Calculated properties

We ran DFT-LDA on ruthenium at a Σ5 (001) twist grain boundary in face-centered cubic copper (solute in place of Cu, solute density per area 1.56 nm⁻²) (remark: the functionals differ on the solute's moment) and found that its local magnetic moment on the Ru solute is 0.00 Bohr magnetons.